Compound	System	Method	Remark	Result
amorphous Si₃N₄ with surface densities of 4.3 NH₂ and 4.3 NH per nm²	reaction C5H9O2* + H2O → tBuCOOH + OH* at a full inhibitor layer of pivalic acid (bound by tBuCOOH + NH2* → C5H9O2* + NH3; 3.4 per nm²), surface cell area 1.16 nm², p = 10 Pa	transition-state theory on ωB97M-V//r²SCAN+rVV10	r2SCAN+rVV10 missed its lab check on layers' densities and losses; a higher saddle may lie on the way; its edge-sharing tetrahedra may be unusually reactive; one patch of a glass that a learned potential made; the slab has a lower form	Arrhenius activation energy of the reaction from the adsorbed state (250 °C) 1.01 eV; log10 of the rate constant of the reaction from the adsorbed state in s⁻¹ (250 °C) 1.5; log10 of the reverse rate constant in s⁻¹ (250 °C) -3.1; log10 of the reaction probability per collision (250 °C) -11.7
oxygen vacancy with incorporated hydrogen near the interface between amorphous HfO₂ and the amorphous InGa₃Zn₂O₈ beneath it	a-InGa₃Zn₂O₈ side of interface 2, d = 0.7 Å	r2SCAN	one site in one model; shallow levels aren't counted; the passivant doesn't stay bonded at the defect; a nearby site is lower; a lower state of another sort isn't counted; includes a wider rearrangement of the stack; its depth differs with its charge	stable charge across the gap of amorphous InGa3Zn2O8 3 e
aluminum–iridium neutral-atom pair in isolation	most stable electronic state found within the spin-unrestricted approach	scalar-relativistic r²SCAN	-	net number of unpaired spins (1.4 Å apart) 0.00; net number of unpaired spins (1.5 Å apart) 0.00; net number of unpaired spins (1.6 Å apart) 2; net number of unpaired spins (1.8 Å apart) 2; net number of unpaired spins (2 Å apart) 2
amorphous HfO₂ surface with an OH density of 6.7 nm⁻²	reaction [CH3O3S]* + HfCp(NMe2)3 → NMe2* + [CH3O3S]Hf(C5H5)(NMe2)2* (HfCp(NMe2)3 = (cyclopentadienyl)tris(dimethylamido)hafnium) at a full inhibitor layer of methanesulfonic acid (bound by MeSO3H + OH* → CH3SO3* + H2O; 4.2 per nm²), 1.19 nm² surface unit cell	ωB97M-V//r²SCAN+rVV10	not checked against measurements; in the adsorbed product the ligand only bridges to the surface; one patch of a glass that a learned potential made; other bonds change too	reaction energy (from the separated reactants to the adsorbed products) -0.52 eV